r2SCAN+rVV10 gives the (010) surface of LaNbO4 (P21/c) an E_surf of 0.68 J m⁻².
r²SCAN gives IrTa7Nb7ReO40(100) surface (#1) (remark: may be polar) an E_surf of 0.82 J m⁻².
r²SCAN gives Cu2Sc2O5(101) surface (#33) (remark: may be polar) an E_surf of 1.31 J m⁻².
r²SCAN gives Y3SnN(30-31) surface (#194) an E_surf of 0.99 J m⁻².
r²SCAN gives layered perovskite distrontium iridium tetroxide(001) surface an E_surf of 0.68 J m⁻².
r²SCAN gives ZrBi2(103) surface (#62) an E_surf of 0.66 J m⁻².
r²SCAN predicts that Co7AlO12(10-11) surface (#148) (spin-paired calculation) has an E_surf of 1.81 J m⁻².
r²SCAN gives the (0001) surface of TlInS2 (thallium indium sulfide) (#166) an E_surf of 0.17 J m⁻².
r²SCAN gives the (110) surface of RuB2 (Pmmn) an E_surf of 2.19 J m⁻².
r²SCAN predicts that LiLa2BiO6(100) surface (#14) has an E_surf of 0.94 J m⁻².
r²SCAN predicts that Y3Pd3Ga8(121) surface (#71) has an E_surf of 1.37 J m⁻².
r²SCAN gives the (10-12) surface of LiFeO2 (lithium iron dioxide) (#186) an E_surf of 1.01 J m⁻².
r²SCAN gives the (001) surface of LaNiGa7 (Cmcm) (no spin) (remark: perhaps lowered by a distortion) an E_surf of 0.76 J m⁻².
r²SCAN predicts that BaPt2Au3(11-21) surface (#191) (remark: perhaps lowered by a distortion) has an E_surf of 1.00 J m⁻².
r2SCAN+rVV10 predicts that LaCu3(0001) surface (#166) has an E_surf of 1.29 J m⁻².
r²SCAN gives LaBiO2Se(001) surface (#141) an E_surf of 0.67 J m⁻².
r²SCAN predicts that Magnéli phase Ti8O15(011) surface has an E_surf of 1.18 J m⁻².
Experimentally, CaCO3 (R-3c) has a surface energy of 0.23 J/m² (experimental). r²SCAN predicts that calcite calcium carbonate(10-17) surface (#167) has an E_surf of 0.65 J m⁻².
r²SCAN predicts that FePd12Pt3(211) surface (#229) has an E_surf of 1.79 J m⁻².
r²SCAN gives MgMo9Zn7Al18Ge(100) surface (#1) an E_surf of 1.50 J m⁻².
r²SCAN gives hexagonal diiron phosphide(11-21) surface an E_surf of 1.41 J m⁻².
r²SCAN gives Sc3TeS(001) surface (#11) an E_surf of 0.94 J m⁻².
r2SCAN+rVV10 predicts that LaCu3Se3(101) surface (#62) has an E_surf of 0.72 J m⁻².
r2SCAN+rVV10 predicts that SrSn2Bi(02-21) surface (#166) has an E_surf of 0.57 J m⁻².
r²SCAN gives Ta3W8N18(100) surface (#38) an E_surf of 2.22 J m⁻².
r²SCAN gives K2Pt8Zn(0001) surface (#166) (alt. termination) an E_surf of 0.95 J m⁻².
r²SCAN predicts that AlNb2N3(10-10) surface (#194) has an E_surf of 2.46 J m⁻².
r²SCAN gives SrLa2Co2ThO8(112) surface (#125) an E_surf of 0.95 J m⁻².
r2SCAN+rVV10 predicts that Cs2AuH2(01-15) surface (#166) (remark: perhaps lowered by a distortion) has an E_surf of 0.09 J m⁻².
r2SCAN+rVV10 predicts that the (001) surface of Nb2WO8 (P21/m) has an E_surf of 0.78 J m⁻².
r2SCAN+rVV10 predicts that the (01-12) surface of LaCdAsSe (P3m1) has an E_surf of 0.60 J m⁻².
r2SCAN+rVV10 gives CaAs2O6(10-12) surface (#162) an E_surf of 1.13 J m⁻².